[PBEsol+SOC] MnAl3 (P42/mnm): near-Fermi-level density of states (DOS, window half-width ≈ 0.4 eV) = 0.394 states/eV per atom, maximum atom-resolved spin moment = 0.958 Bohr magnetons, maximum absolute local orbital moment = 0.013 Bohr magnetons
[PET-MAD-S 1.6 (machine-learned potential)] Ba4RhAg3 (R-3m): wavenumber of the lowest-lying optical phonon at the Brillouin zone centre (negative if imaginary) = 40.67 cm⁻¹
[HSE06] LaNi3PtAl6 (Amm2): near-Fermi-level density of states (DOS, window half-width ≈ 0.4 eV) = 0.338 states/eV per atom
[PBEsol] LaPtAuGa₂ (P4/nmm, no. 129): formation energy from the elements = -0.87 eV/atom